First-principles data

According to harmonic transition-state theory on rev-vdW-DF2, the reaction Ru(hfac)2(CO)2* + O* → Ru(CF3C(O)CC(CF3)O)(hfac)(CO)2* + OH* on Ru(0001) (hfac: hexafluoroacetylacetonate) (remark: this method missed its lab check on barriers) has a base-10 logarithm of the per-site forward rate constant in s⁻¹ at 200 °C and unit coverages of -9.4, a base-10 logarithm of the per-site forward rate constant in s⁻¹ at 300 °C and unit coverages of -5.3, a base-10 logarithm of the per-site forward rate constant in s⁻¹ at 400 °C and unit coverages of -2.4 and a log10 of the site-normalized backward rate constant in s⁻¹ at unit coverages, 300 °C of -10.1.
At the harmonic transition-state theory on r²SCAN+rVV10//rev-vdW-DF2 level, *MoO2(CH3)Br + *H → *MoO2Br + *CH4 on Mo(110) (remark: the same calculation in rev-vdW-DF2 missed its lab check on barriers; only an estimate, as no saddle converged) shows a base-10 logarithm of the per-site forward rate constant in s⁻¹ at 200 °C and unit coverages of -5.5, a base-10 logarithm of the per-site forward rate constant in s⁻¹ at 300 °C and unit coverages of -2.1, a base-10 logarithm of the per-site forward rate constant in s⁻¹ at 400 °C and unit coverages of 0.3 and a log10 of the site-normalized backward rate constant in s⁻¹ at unit coverages, 300 °C of 1.0.
According to harmonic transition-state theory on RPBE//rev-vdW-DF2, the reaction Rh(Me-amd)(CO)* → Rh(Me-amd)* + CO* on Rh(111) (Me-amd: N,N'-dimethylacetamidinate) (remark: an earlier saddle may be higher) has a log10(k_1/s⁻¹), forward step, T = 200 °C of 6.0, a log10(k_1/s⁻¹), forward step, T = 300 °C of 7.3, a log10(k_1/s⁻¹), forward step, T = 400 °C of 8.0 and a log10 of the site-normalized backward rate constant in s⁻¹ at unit coverages, 300 °C of 13.1.
According to harmonic transition-state theory on optB88-vdW//rev-vdW-DF2, the reaction cyclo[CH2CH2CHCHCH2CHCHCH]* → cyclo[CH2CHCHCH2CHCHCHCH]* + H* on Cu(111) (remark: the same calculation in rev-vdW-DF2 missed its lab check on barriers) has a log10(k_1/s⁻¹), forward step, T = 200 °C of 4.1, a log10(k_1/s⁻¹), forward step, T = 300 °C of 5.7, a log10(k_1/s⁻¹), forward step, T = 400 °C of 6.8 and a log10 of the site-normalized backward rate constant in s⁻¹ at unit coverages, 300 °C of 8.6.
At the harmonic transition-state theory on r²SCAN+rVV10//rev-vdW-DF2 level, the reaction TiBr4* + SiCl3* → TiBr3* + SiBrCl3* on Si/Ti-terminated C54-TiSi2(131) (axes a < b < c) (remark: the same calculation in rev-vdW-DF2 missed its lab check on barriers; close to its periodic image, so may depend on the cell's size; further bonds break past the saddle) shows a base-10 logarithm of the per-site forward rate constant in s⁻¹ at 200 °C and unit coverages of -3.2, a base-10 logarithm of the per-site forward rate constant in s⁻¹ at 300 °C and unit coverages of -0.4, a base-10 logarithm of the per-site forward rate constant in s⁻¹ at 400 °C and unit coverages of 1.5 and a log10 of the site-normalized backward rate constant in s⁻¹ at unit coverages, 300 °C of 12.8.
At the harmonic transition-state theory on optB88-vdW//rev-vdW-DF2 level, the reaction CH3CH* → CH2CH* + H* on Al-terminated Al3Ta(110) (remark: the same calculation in rev-vdW-DF2 missed its lab check on barriers) shows a log10(k_1/s⁻¹), forward step, T = 200 °C of 0.3, a log10(k_1/s⁻¹), forward step, T = 300 °C of 2.5, a log10(k_1/s⁻¹), forward step, T = 400 °C of 4.0 and a log10 of the site-normalized backward rate constant in s⁻¹ at unit coverages, 300 °C of 7.9.
According to harmonic transition-state theory on rev-vdW-DF2, the reaction Ru(chd)(CO)2* → Ru(CO)2* + chd* on Ru/Si-terminated CsCl-type RuSi(110) (chd: 1,3-cyclohexadiene) (remark: this method missed its lab check on barriers) has a log10(k_1/s⁻¹), forward step, T = 200 °C of -1.0, a log10(k_1/s⁻¹), forward step, T = 300 °C of 1.4, a log10(k_1/s⁻¹), forward step, T = 400 °C of 3.2 and a log10 of the site-normalized backward rate constant in s⁻¹ at unit coverages, 300 °C of 2.6.
According to harmonic transition-state theory on RPBE//rev-vdW-DF2, the reaction Si3H8* → SiH3SiH2SiH2* + H* on Ni/Si-terminated NiSi(010) (axes b < a < c) (remark: an adsorbate has partly split; the barrier may be too low, as DFT didn't follow the whole path) has a log10(k_1/s⁻¹), forward step, T = 200 °C of 11.1, a log10(k_1/s⁻¹), forward step, T = 300 °C of 11.6 and a log10(k_1/s⁻¹), forward step, T = 400 °C of 11.9.
At the harmonic transition-state theory on rev-vdW-DF2 level, the reaction HF* → F* + H* on Si-terminated NbSi2(10-12) (remark: this method missed its lab check on barriers) shows a log10(k_1/s⁻¹), forward step, T = 200 °C of 11.2, a log10(k_1/s⁻¹), forward step, T = 300 °C of 11.2, a log10(k_1/s⁻¹), forward step, T = 400 °C of 11.2, a log10 of the site-normalized backward rate constant in s⁻¹ at unit coverages, 300 °C of -0.6 and a log10 of the reactive uptake coefficient per gas-surface collision at T = 300 °C of -1.0.
According to harmonic transition-state theory on RPBE//rev-vdW-DF2, the reaction Al(acac)Cl* → Al(acac)* + Cl* on Al-terminated RuAl(100) (acac: acetylacetonate) (remark: the saddle has no imaginary mode on a rigid slab) has a log10(k_1/s⁻¹), forward step, T = 200 °C of 3.9, a log10(k_1/s⁻¹), forward step, T = 300 °C of 5.5, a log10(k_1/s⁻¹), forward step, T = 400 °C of 6.6 and a log10 of the site-normalized backward rate constant in s⁻¹ at unit coverages, 300 °C of 9.2.
According to harmonic transition-state theory on RPBE//rev-vdW-DF2, Al–ligand bond cleavage in Al(CH3CH(CH2)CH3)2* yielding Al(CH3CH(CH2)CH3)* and CH3CH(CH2)CH3* on the Al/Co-terminated CoAl(110) slab has a log10(k_1/s⁻¹), forward step, T = 200 °C of 12.2, a log10(k_1/s⁻¹), forward step, T = 300 °C of 12.4, a log10(k_1/s⁻¹), forward step, T = 400 °C of 12.4 and a log10 of the site-normalized backward rate constant in s⁻¹ at unit coverages, 300 °C of 6.3.
At the harmonic transition-state theory on RPBE//rev-vdW-DF2 level, NH3* + Cl* → NH2* + HCl* on Al-terminated Al3Ti(110) (remark: a lower minimum lies just before the saddle) shows a base-10 logarithm of the per-site forward rate constant in s⁻¹ at 200 °C and unit coverages of -1.6, a base-10 logarithm of the per-site forward rate constant in s⁻¹ at 300 °C and unit coverages of 0.8 and a base-10 logarithm of the per-site forward rate constant in s⁻¹ at 400 °C and unit coverages of 2.4.
At the harmonic transition-state theory on rev-vdW-DF2 level, HBr* dissociation to Br* and H* on the Si-terminated Mo5Si3(110) surface (remark: this method missed its lab check on barriers; no saddle was found on the path) shows a log10(k_1/s⁻¹), forward step, T = 200 °C of 12.9, a log10(k_1/s⁻¹), forward step, T = 300 °C of 13.0, a log10(k_1/s⁻¹), forward step, T = 400 °C of 13.1, a log10 of the site-normalized backward rate constant in s⁻¹ at unit coverages, 300 °C of -3.2 and a log10 of the reactive uptake coefficient per gas-surface collision at T = 300 °C of 0.0.
According to harmonic transition-state theory on r²SCAN+rVV10//rev-vdW-DF2, the dissociation step *Al(CH3)I2 → *AlI2 + *CH3 on the (111) facet of Al3Sc terminated by both Al and Sc (remark: the same calculation in rev-vdW-DF2 missed its lab check on barriers) has a log10(k_1/s⁻¹), forward step, T = 200 °C of 2.0, a log10(k_1/s⁻¹), forward step, T = 300 °C of 3.7, a log10(k_1/s⁻¹), forward step, T = 400 °C of 4.9, a log10 of the site-normalized backward rate constant in s⁻¹ at unit coverages, 300 °C of 7.7 and a log10 of the reactive uptake coefficient per gas-surface collision at T = 300 °C of 0.0.
According to harmonic transition-state theory on r²SCAN+rVV10//rev-vdW-DF2, the surface reaction cyclo[CH2CH2CH2CHCHCH](ads) → chd(ads) + H(ads) on Ni(111) (chd: 1,3-cyclohexadiene) (remark: the same calculation in rev-vdW-DF2 missed its lab check on barriers) has a log10(k_1/s⁻¹), forward step, T = 200 °C of 8.2, a log10(k_1/s⁻¹), forward step, T = 300 °C of 9.1, a log10(k_1/s⁻¹), forward step, T = 400 °C of 9.7 and a log10 of the site-normalized backward rate constant in s⁻¹ at unit coverages, 300 °C of 7.6.
According to harmonic transition-state theory on r²SCAN+rVV10//rev-vdW-DF2, the reaction AlH(CH3)F* → Al(CH3)F* + H* on Al/Rh-terminated RhAl(110) (remark: the same calculation in rev-vdW-DF2 missed its lab check on barriers) has a log10(k_1/s⁻¹), forward step, T = 200 °C of 12.7, a log10(k_1/s⁻¹), forward step, T = 300 °C of 12.9, a log10(k_1/s⁻¹), forward step, T = 400 °C of 13.0, a log10 of the site-normalized backward rate constant in s⁻¹ at unit coverages, 300 °C of 13.1 and a log10 of the reactive uptake coefficient per gas-surface collision at T = 300 °C of 0.0.